Computed values

TaLiSe<sub>3</sub> [R3c, No. 161]
functional: r2SCAN
remark: doubtful
long-wavelength refractive index (mean over directions): 3.766

ordered Ba<sub>0.8</sub>Sr<sub>0.2</sub>Te [R-3m, No. 166]
functional: PBEsol
long-wavelength refractive index (mean over directions): 2.504

gallium nitride (GaN), ε<sub>biax</sub> = +3% in the (11-20) plane
functional: PBEsol
long-wavelength refractive index (mean over directions): 2.498
expt.: unstrained GaN (P63mc): refractive index = 2.29 (300 K, infrared)

AlAgSiO<sub>4</sub> [I-4, No. 82]
functional: PBEsol
long-wavelength refractive index (mean over directions): 1.772
birefringence (extraordinary less ordinary index): -0.035

ScSi<sub>2</sub>NbO<sub>8</sub> [I-4m2, No. 119]
functional: PBEsol
long-wavelength refractive index (mean over directions): 2.169
birefringence (extraordinary less ordinary index): 0.065

Mg3BeN2O [P4/mmm]
functional: PBEsol
long-wavelength refractive index (mean over directions): 2.188

Li3TaSSe3 [R3m]
functional: PBEsol
long-wavelength refractive index (mean over directions): 1.836
birefringence (extraordinary less ordinary index): -0.031

GaYO<sub>3</sub> [R32, No. 155]
functional: PBEsol
long-wavelength refractive index (mean over directions): 2.113
birefringence (extraordinary less ordinary index): -0.080

ZrNa<sub>2</sub>K<sub>2</sub>S<sub>3</sub>Se [Cm, No. 8]
functional: r2SCAN
long-wavelength refractive index (mean over directions): 1.693

Al<sub>5</sub>Ga<sub>2</sub>P<sub>7</sub> [R3m, No. 160]
functional: PBEsol
long-wavelength refractive index (mean over directions): 2.989

Li2NbBiO6 [R-3]
functional: PBEsol
long-wavelength refractive index (mean over directions): 2.557

LaRbF<sub>4</sub> [P4/mmm, No. 123]
functional: PBEsol
long-wavelength refractive index (mean over directions): 1.542
birefringence (extraordinary less ordinary index): -0.042

NbPb<sub>2</sub>ScO<sub>6</sub> [Amm2, No. 38]
functional: PBEsol
long-wavelength refractive index (mean over directions): 2.511

YAlO3 [P21/m]
functional: PBEsol
long-wavelength refractive index (mean over directions): 1.833
expt.: YAlO3 (perovskite): refractive index = 1.94 (emission peak 347 nm)

zinc metavanadate (ZnV<sub>2</sub>O<sub>6</sub>) [C2, No. 5]
functional: PBEsol+U+D3(BJ)-ATM
long-wavelength refractive index (mean over directions): 2.126

ordered In<sub>0.75</sub>Al<sub>0.25</sub>P<sub>0.75</sub>As<sub>0.25</sub> [R3m, No. 160]
functional: r2SCAN
long-wavelength refractive index (mean over directions): 3.062